Simulation summary

PbSnPd$_6$Mg$_4$ [C2/m, No. 12] was studied in DFT (PBEsol), where its volume per atom equals 16 Å^3/atom.

The (001) surface of Ag$_2$Te$_3$ [Immm, No. 71] (d$_{slab}$ = 5.0 Å) was studied in hybrid DFT (HSE06), where its computed band-gap energy equals 0.0 eV.

Within hybrid DFT (HSE06), Ti2NbTaCo4Si4 [Pmm2] is found to have a volume per atom of 13 Å^3/atom.

The (110) surface of CuAuBa$_2$ [Fm$\bar{3}$m, No. 225] (d$_{slab}$ = 8.2 Å) was studied in DFT (r2SCAN), where its mean nearest-neighbour (NN) spacing equals 3.340 Å, its separation of the film's two opposite outermost atomic planes equals 5.709 Å and its minimum atomic pair distance r$_{min}$ equals 3.245 Å.

Within r2SCAN+rVV10, NiCs$_2$P$_2$S$_6$ [P2$_1$/c, No. 14] is found to have a max. atomic spin moment m$_s$ of 1.454 μ_B.

Within HSE06+D3(BJ), a free-standing 2D crystal of TiAsS$_4$ [P2/m, No. 10] (layer number N = 1) is found to have a density of states within about 0.2 eV of the Fermi energy of 0.217 states/eV per atom.

ordered Mg$_{0.375}$Zn$_{0.5}$Cd$_{0.125}$S$_{0.25}$Se$_{0.25}$Te$_{0.5}$ [P1, No. 1] was studied in hybrid DFT (HSE06), where its E$_{mix}$ (ref. Zn$_2$Cd$_2$SSeTe$_2$ and Mg$_2$Zn$_2$SSeTe$_2$, both P$\bar{4}$) equals -0.212 meV per atom.

Pb$_{Sb}$ in BiTi$_2$Sc$_2$Sb [I4mm, No. 107] (1 out of 5) was studied in DFT (r2SCAN), where its a-axis lattice constant equals 4.086 Å, its c-axis lattice parameter equals 15.56 Å, its ⟨d$_{NN}$⟩ (dopant site, 9-fold coordination) equals 2.951 Å and its relative change in volume per atom equals 0.607 %.

V$_{Ni}^{0}$ (site 3 of 3) in Ni$_7$Mo [P$\bar{6}$m2, No. 187] (24-atom supercell) was studied in r2SCAN+rVV10, where its density of states within about 0.4 eV of the Fermi energy equals 1.373 states/eV per atom.

A free-standing 2D crystal of ordered Hf$_{0.8}$Zr$_{0.2}$Se$_2$ [C2/m, No. 12] (2L) was studied in DFT-LDA, where its electron affinity equals 5.4 eV.

Within hybrid DFT (HSE06), ordered MoS$_{0.5}$Te$_{1.5}$ [P3m1, No. 156] is found to have a computed E$_{LUMO}$ − E$_{HOMO}$ of 0.046 eV.

SnWS$_2$Se$_2$ [Cm, No. 8] was studied in r2SCAN-L (remark: doubtful: it includes the strain energy of another functional's geometry), where its formation energy from the elements equals -0.3 eV per atom.